1. a-Ge–Te–Se (35 at.% Ge, 17 at.% Te and 48 at.% Se): r2SCAN+rVV10 (remark: a learned potential made the glass; this method failed its lab check; its conductivities tend to be low) Allen-Feldman thermal conductivity at 600 K 0.154 W/m-K
2. a-GeTeS (atomic ratio Ge:Te:S = 30:50:20): r2SCAN+rVV10 (remark: a learned potential made the glass; this method failed its lab check; its conductivities tend to be low) Allen-Feldman thermal conductivity at 600 K 0.128 W/m-K
3. a-Ge–Sb–S (35 at.% Ge, 25 at.% Sb and 40 at.% S): r2SCAN+rVV10 (remark: a learned potential made the glass; this method failed its lab check; its conductivities tend to be low) Allen-Feldman thermal conductivity at 100 K 0.159 W/m-K, Allen-Feldman thermal conductivity at 150 K 0.172 W/m-K, Allen-Feldman thermal conductivity at 200 K 0.178 W/m-K, Allen-Feldman thermal conductivity at 250 K 0.181 W/m-K, Allen-Feldman thermal conductivity at 400 K 0.185 W/m-K, Allen-Feldman thermal conductivity at 500 K 0.186 W/m-K
4. amorphous tin gallium magnesium oxide (Ga/(Sn+Ga+Mg) = 0.29, Mg/(Sn+Ga+Mg) = 0.19): r2SCAN+rVV10 (remark: a learned potential made the glass; this method failed its lab check; its conductivities tend to be low) Allen-Feldman thermal conductivity at 100 K 0.438 W/m-K, Allen-Feldman thermal conductivity at 150 K 0.597 W/m-K, Allen-Feldman thermal conductivity at 200 K 0.709 W/m-K, Allen-Feldman thermal conductivity at 250 K 0.788 W/m-K, Allen-Feldman thermal conductivity at 400 K 0.911 W/m-K, Allen-Feldman thermal conductivity at 500 K 0.949 W/m-K
5. amorphous As35Te65: r2SCAN+rVV10 (remark: a learned potential made the glass; this method failed its lab check; its conductivities tend to be low) Allen-Feldman thermal conductivity at 100 K 0.128 W/m-K, Allen-Feldman thermal conductivity at 150 K 0.132 W/m-K, Allen-Feldman thermal conductivity at 200 K 0.134 W/m-K, Allen-Feldman thermal conductivity at 250 K 0.134 W/m-K, Allen-Feldman thermal conductivity at 400 K 0.135 W/m-K, Allen-Feldman thermal conductivity at 500 K 0.136 W/m-K
6. amorphous Sb5S48Te47: r2SCAN+rVV10 (remark: a learned potential made the glass; this method failed its lab check; its conductivities tend to be low) Allen-Feldman thermal conductivity at 600 K 0.149 W/m-K
7. amorphous B47N46C7 at 3.114 g/cm³: r2SCAN+rVV10 (remark: a learned potential made the glass; the glass is under strong stress; this method failed its lab check; its conductivities tend to be low) Allen-Feldman thermal conductivity at 600 K 3.49 W/m-K
8. amorphous hafnium aluminum titanium oxide (Al/(Hf+Al+Ti) = 0.39, Ti/(Hf+Al+Ti) = 0.08): r2SCAN+rVV10 (remark: a learned potential made the glass; this method failed its lab check; its conductivities tend to be low) Allen-Feldman thermal conductivity at 600 K 1.11 W/m-K
9. amorphous Si49Se51: r2SCAN+rVV10 (remark: a learned potential made the glass; this method failed its lab check; its conductivities tend to be low) Allen-Feldman thermal conductivity at 600 K 0.208 W/m-K
10. a-Ge–S (33 at.% Ge and 67 at.% S): r2SCAN+rVV10 (remark: a learned potential made the glass; this method failed its lab check; its conductivities tend to be low) Allen-Feldman thermal conductivity at 100 K 0.172 W/m-K, Allen-Feldman thermal conductivity at 150 K 0.196 W/m-K, Allen-Feldman thermal conductivity at 200 K 0.209 W/m-K, Allen-Feldman thermal conductivity at 250 K 0.217 W/m-K, Allen-Feldman thermal conductivity at 400 K 0.228 W/m-K, Allen-Feldman thermal conductivity at 500 K 0.231 W/m-K
11. amorphous aluminum niobium oxide (Nb/(Al+Nb) = 0.44): r2SCAN+rVV10 (remark: a learned potential made the glass; this method failed its lab check; its conductivities tend to be low) Allen-Feldman thermal conductivity at 600 K 1.19 W/m-K
12. a-Ge–Te–Se (6 at.% Ge, 20 at.% Te and 74 at.% Se): r2SCAN+rVV10 (remark: a learned potential made the glass; this method failed its lab check; its conductivities tend to be low) Allen-Feldman thermal conductivity at 100 K 0.129 W/m-K, Allen-Feldman thermal conductivity at 150 K 0.134 W/m-K, Allen-Feldman thermal conductivity at 200 K 0.136 W/m-K, Allen-Feldman thermal conductivity at 250 K 0.137 W/m-K, Allen-Feldman thermal conductivity at 400 K 0.138 W/m-K, Allen-Feldman thermal conductivity at 500 K 0.138 W/m-K
13. amorphous lanthanum niobium oxide (Nb/(La+Nb) = 0.39): r2SCAN+rVV10 (remark: a learned potential made the glass; this method failed its lab check; its conductivities tend to be low) Allen-Feldman thermal conductivity at 100 K 0.390 W/m-K, Allen-Feldman thermal conductivity at 150 K 0.514 W/m-K, Allen-Feldman thermal conductivity at 200 K 0.602 W/m-K, Allen-Feldman thermal conductivity at 250 K 0.664 W/m-K, Allen-Feldman thermal conductivity at 400 K 0.761 W/m-K, Allen-Feldman thermal conductivity at 500 K 0.791 W/m-K
14. amorphous Zr79Hf21 oxide: r2SCAN+rVV10 (remark: a learned potential made the glass; this method failed its lab check; its conductivities tend to be low) Allen-Feldman thermal conductivity at 100 K 0.463 W/m-K, Allen-Feldman thermal conductivity at 150 K 0.663 W/m-K, Allen-Feldman thermal conductivity at 200 K 0.808 W/m-K, Allen-Feldman thermal conductivity at 250 K 0.909 W/m-K, Allen-Feldman thermal conductivity at 400 K 1.07 W/m-K, Allen-Feldman thermal conductivity at 500 K 1.11 W/m-K
15. a-AlSiON (18.5 at.% Al, 18.5 at.% Si, 59.2 at.% O and 3.8 at.% N): r2SCAN+rVV10 (remark: a learned potential made the glass; this method failed its lab check; its conductivities tend to be low) Allen-Feldman thermal conductivity at 100 K 0.463 W/m-K, Allen-Feldman thermal conductivity at 150 K 0.689 W/m-K, Allen-Feldman thermal conductivity at 200 K 0.856 W/m-K, Allen-Feldman thermal conductivity at 250 K 0.979 W/m-K, Allen-Feldman thermal conductivity at 400 K 1.19 W/m-K, Allen-Feldman thermal conductivity at 500 K 1.27 W/m-K
16. amorphous aluminum strontium oxide (Sr/(Al+Sr) = 0.43): r2SCAN+rVV10 (remark: a learned potential made the glass; this method failed its lab check; its conductivities tend to be low) Allen-Feldman thermal conductivity at 600 K 0.865 W/m-K
17. a-Ge–Sb–Te–Se (23 at.% Ge, 18 at.% Sb, 48 at.% Te and 11 at.% Se): r2SCAN+rVV10 (remark: a learned potential made the glass; this method failed its lab check; its conductivities tend to be low) Allen-Feldman thermal conductivity at 100 K 0.136 W/m-K, Allen-Feldman thermal conductivity at 150 K 0.141 W/m-K, Allen-Feldman thermal conductivity at 200 K 0.144 W/m-K, Allen-Feldman thermal conductivity at 250 K 0.145 W/m-K, Allen-Feldman thermal conductivity at 400 K 0.146 W/m-K, Allen-Feldman thermal conductivity at 500 K 0.146 W/m-K
18. a-SiON (36.7 at.% Si, 43 at.% O and 20.3 at.% N): r2SCAN+rVV10 (remark: a learned potential made the glass; this method failed its lab check; its conductivities tend to be low) Allen-Feldman thermal conductivity at 100 K 0.447 W/m-K, Allen-Feldman thermal conductivity at 150 K 0.673 W/m-K, Allen-Feldman thermal conductivity at 200 K 0.838 W/m-K, Allen-Feldman thermal conductivity at 250 K 0.961 W/m-K, Allen-Feldman thermal conductivity at 400 K 1.18 W/m-K, Allen-Feldman thermal conductivity at 500 K 1.26 W/m-K
19. a-AlN (atomic ratio Al:N = 50:50): r2SCAN+rVV10 (remark: a learned potential made the glass; this method failed its lab check; its conductivities tend to be low) Allen-Feldman thermal conductivity at 100 K 0.611 W/m-K, Allen-Feldman thermal conductivity at 150 K 1.00 W/m-K, Allen-Feldman thermal conductivity at 200 K 1.30 W/m-K, Allen-Feldman thermal conductivity at 250 K 1.52 W/m-K, Allen-Feldman thermal conductivity at 400 K 1.87 W/m-K, Allen-Feldman thermal conductivity at 500 K 1.99 W/m-K
20. amorphous aluminum phosphorus boron oxide (P/(Al+P+B) = 0.25, B/(Al+P+B) = 0.11): r2SCAN+rVV10 (remark: a learned potential made the glass; this method failed its lab check; its conductivities tend to be low) Allen-Feldman thermal conductivity at 100 K 0.440 W/m-K, Allen-Feldman thermal conductivity at 150 K 0.647 W/m-K, Allen-Feldman thermal conductivity at 200 K 0.803 W/m-K, Allen-Feldman thermal conductivity at 250 K 0.917 W/m-K, Allen-Feldman thermal conductivity at 400 K 1.11 W/m-K, Allen-Feldman thermal conductivity at 500 K 1.18 W/m-K
21. a-Ga–Ge–Te (30 at.% Ga, 38 at.% Ge and 32 at.% Te): r2SCAN+rVV10 (remark: a learned potential made the glass; this method failed its lab check; its conductivities tend to be low) Allen-Feldman thermal conductivity at 600 K 0.228 W/m-K
22. a-GaGeS (atomic ratio Ga:Ge:S = 20:50:30): r2SCAN+rVV10 (remark: a learned potential made the glass; this method failed its lab check; its conductivities tend to be low) Allen-Feldman thermal conductivity at 600 K 0.348 W/m-K
23. amorphous Si70Sr30 oxynitride with 67% N: r2SCAN+rVV10 (remark: a learned potential made the glass; this method failed its lab check; its conductivities tend to be low) Allen-Feldman thermal conductivity at 100 K 0.347 W/m-K, Allen-Feldman thermal conductivity at 150 K 0.495 W/m-K, Allen-Feldman thermal conductivity at 200 K 0.604 W/m-K, Allen-Feldman thermal conductivity at 250 K 0.684 W/m-K, Allen-Feldman thermal conductivity at 400 K 0.828 W/m-K, Allen-Feldman thermal conductivity at 500 K 0.878 W/m-K
24. amorphous lanthanum aluminum oxide (La<sub>0.56</sub>Al<sub>0.44</sub>O<sub>1.5</sub>): r2SCAN+rVV10 (remark: a learned potential made the glass; this method failed its lab check; its conductivities tend to be low) Allen-Feldman thermal conductivity at 100 K 0.394 W/m-K, Allen-Feldman thermal conductivity at 150 K 0.538 W/m-K, Allen-Feldman thermal conductivity at 200 K 0.638 W/m-K, Allen-Feldman thermal conductivity at 250 K 0.706 W/m-K, Allen-Feldman thermal conductivity at 400 K 0.813 W/m-K, Allen-Feldman thermal conductivity at 500 K 0.845 W/m-K
25. a-CaSiAlON (17.6 at.% Ca, 16.7 at.% Si, 9.7 at.% Al, 37.6 at.% O and 18.5 at.% N): r2SCAN+rVV10 (remark: a learned potential made the glass; this method failed its lab check; its conductivities tend to be low) Allen-Feldman thermal conductivity at 600 K 1.09 W/m-K
26. a-SiSrON (38.3 at.% Si, 2.4 at.% Sr, 19.5 at.% O and 39.7 at.% N): r2SCAN+rVV10 (remark: a learned potential made the glass; this method failed its lab check; its conductivities tend to be low) Allen-Feldman thermal conductivity at 100 K 0.421 W/m-K, Allen-Feldman thermal conductivity at 150 K 0.667 W/m-K, Allen-Feldman thermal conductivity at 200 K 0.854 W/m-K, Allen-Feldman thermal conductivity at 250 K 0.994 W/m-K, Allen-Feldman thermal conductivity at 400 K 1.25 W/m-K, Allen-Feldman thermal conductivity at 500 K 1.34 W/m-K
27. amorphous Hf41La37Sc22 oxide: r2SCAN+rVV10 (remark: a learned potential made the glass; this method failed its lab check; its conductivities tend to be low) Allen-Feldman thermal conductivity at 100 K 0.398 W/m-K, Allen-Feldman thermal conductivity at 150 K 0.544 W/m-K, Allen-Feldman thermal conductivity at 200 K 0.648 W/m-K, Allen-Feldman thermal conductivity at 250 K 0.721 W/m-K, Allen-Feldman thermal conductivity at 400 K 0.831 W/m-K, Allen-Feldman thermal conductivity at 500 K 0.864 W/m-K
28. amorphous hafnium aluminum lanthanum zirconium oxide (Al/(Hf+Al+La+Zr) = 0.26, La/(Hf+Al+La+Zr) = 0.15, Zr/(Hf+Al+La+Zr) = 0.13): r2SCAN+rVV10 (remark: a learned potential made the glass; this method failed its lab check; its conductivities tend to be low) Allen-Feldman thermal conductivity at 600 K 0.969 W/m-K
29. amorphous zinc gallium oxide (Ga/(Zn+Ga) = 0.36): r2SCAN+rVV10 (remark: a learned potential made the glass; this method failed its lab check; its conductivities tend to be low) Allen-Feldman thermal conductivity at 100 K 0.484 W/m-K, Allen-Feldman thermal conductivity at 150 K 0.619 W/m-K, Allen-Feldman thermal conductivity at 200 K 0.708 W/m-K, Allen-Feldman thermal conductivity at 250 K 0.767 W/m-K, Allen-Feldman thermal conductivity at 400 K 0.858 W/m-K, Allen-Feldman thermal conductivity at 500 K 0.885 W/m-K
30. a-Si<sub>0.761</sub>B<sub>0.239</sub>:H (12 at.% H, 2.285 g/cc): r2SCAN+rVV10 (remark: a learned potential made the glass; this method failed its lab check; its conductivities tend to be low) Allen-Feldman thermal conductivity at 100 K 0.407 W/m-K, Allen-Feldman thermal conductivity at 150 K 0.536 W/m-K, Allen-Feldman thermal conductivity at 200 K 0.610 W/m-K, Allen-Feldman thermal conductivity at 250 K 0.654 W/m-K, Allen-Feldman thermal conductivity at 400 K 0.712 W/m-K, Allen-Feldman thermal conductivity at 500 K 0.727 W/m-K
31. a-Ga–Ge–As–Se (12 at.% Ga, 46 at.% Ge, 11 at.% As and 31 at.% Se): r2SCAN+rVV10 (remark: a learned potential made the glass; this method failed its lab check; its conductivities tend to be low) Allen-Feldman thermal conductivity at 600 K 0.262 W/m-K
32. a-LiTaO (atomic ratio Li:Ta:O = 20:20:60): r2SCAN+rVV10 (remark: a learned potential made the glass; this method failed its lab check; its conductivities tend to be low) Allen-Feldman thermal conductivity at 600 K 0.859 W/m-K